{"compound": "tetragonal FeTa₂O₆", "space_group": "P4₂/mnm", "method": "r2SCAN meta-GGA", "ρ_calc [g/cc]": 8.21, "ΔE vs. competing phases [meV/atom]": -14, "crystal binding energy relative to isolated atoms [eV/atom]": 6.92, "lab value": "density 8.17 g/cm³ (tapiolite, single crystal, X-ray cell dimensions)"}
{"compound": "monoclinic NaInW₂O₈", "space_group": "P2/c", "method": "r2SCAN meta-GGA", "ρ_calc [g/cc]": 7.10, "ΔE vs. competing phases [meV/atom]": -31, "crystal binding energy relative to isolated atoms [eV/atom]": 5.78, "lab value": "density 7.13 g/cm³"}
{"compound": "monoclinic ScIn₁₅Sb₁₆", "space_group": "Cm", "method": "r²SCAN+rVV10", "ρ_calc [g/cc]": 5.54, "ΔE vs. competing phases [meV/atom]": 47, "crystal binding energy relative to isolated atoms [eV/atom]": 2.97}
{"compound": "rhombohedral Ba₄CoRe₂O₁₂", "space_group": "R3̄m", "method": "r2SCAN meta-GGA", "ρ_calc [g/cc]": 7.46, "ΔE vs. competing phases [meV/atom]": -51, "crystal binding energy relative to isolated atoms [eV/atom]": 5.74}
{"compound": "Tb4GaS3", "space_group": "Pm-3m", "method": "r2SCAN meta-GGA", "ρ_calc [g/cc]": 7.44, "ΔE vs. competing phases [meV/atom]": -7, "Fermi-level density of states [per eV per atom]": 0.23}
{"compound": "triclinic InWO₄", "space_group": "P1̄", "method": "r²SCAN+rVV10", "ρ_calc [g/cc]": 8.49, "ΔE vs. competing phases [meV/atom]": 34, "crystal binding energy relative to isolated atoms [eV/atom]": 5.83}
{"compound": "tetragonal Ba₃Ir₂O₇", "space_group": "I4/mmm", "method": "r2SCAN meta-GGA", "ρ_calc [g/cc]": 8.72, "ΔE vs. competing phases [meV/atom]": 56, "crystal binding energy relative to isolated atoms [eV/atom]": 5.32, "Fermi-level density of states [per eV per atom]": 0.44}
{"compound": "cubic ZrB₁₂", "space_group": "Fm3̄m", "method": "r2SCAN meta-GGA", "ρ_calc [g/cc]": 3.63, "ΔE vs. competing phases [meV/atom]": 17, "crystal binding energy relative to isolated atoms [eV/atom]": 6.38, "Fermi-level density of states [per eV per atom]": 0.10, "lab value": "density 3.6 g/cm³"}
{"compound": "tetragonal Li₂BaSiSe₄", "space_group": "I4̄2m", "method": "r2SCAN meta-GGA", "ρ_calc [g/cc]": 4.06, "ΔE vs. competing phases [meV/atom]": -14, "crystal binding energy relative to isolated atoms [eV/atom]": 3.92, "lab value": "density 4.16 g/cm³ (tetragonal, calculated from X-ray cell)"}
{"compound": "triclinic Rb₄In₂S₅", "space_group": "P1̄", "method": "r²SCAN+rVV10", "ρ_calc [g/cc]": 3.55, "ΔE vs. competing phases [meV/atom]": 1, "crystal binding energy relative to isolated atoms [eV/atom]": 3.42}
{"compound": "rhombohedral ZnGa₂GeO₆", "space_group": "R3", "method": "r2SCAN meta-GGA", "ρ_calc [g/cc]": 6.35, "ΔE vs. competing phases [meV/atom]": 54, "crystal binding energy relative to isolated atoms [eV/atom]": 4.67}
{"compound": "trigonal Nb₁₀Ge₆C", "space_group": "P3̄1m", "method": "r2SCAN meta-GGA", "ρ_calc [g/cc]": 8.44, "crystal binding energy relative to isolated atoms [eV/atom]": 6.21, "Fermi-level density of states [per eV per atom]": 0.543}
{"compound": "monoclinic In₂Sn₅Bi₂", "space_group": "C2/m", "method": "r²SCAN+rVV10", "ρ_calc [g/cc]": 8.18, "ΔE vs. competing phases [meV/atom]": 162, "crystal binding energy relative to isolated atoms [eV/atom]": 2.94, "Fermi-level density of states [per eV per atom]": 0.46}
{"compound": "CuGa31Sb8As24", "space_group": "R3m", "method": "r²SCAN+rVV10", "ρ_calc [g/cc]": 5.44, "ΔE vs. competing phases [meV/atom]": 47, "crystal binding energy relative to isolated atoms [eV/atom]": 3.36, "Fermi-level density of states [per eV per atom]": 0.13}
{"compound": "Ruddlesden-Popper Sr2ZrO4", "space_group": "I4/mmm", "method": "r2SCAN meta-GGA", "ρ_calc [g/cc]": 5.07, "ΔE vs. competing phases [meV/atom]": 34, "crystal binding energy relative to isolated atoms [eV/atom]": 6.33}
{"compound": "ScTe3", "space_group": "P21/m", "method": "r²SCAN+rVV10", "ρ_calc [g/cc]": 5.94, "ΔE vs. competing phases [meV/atom]": 99, "crystal binding energy relative to isolated atoms [eV/atom]": 3.73, "Fermi-level density of states [per eV per atom]": 0.29}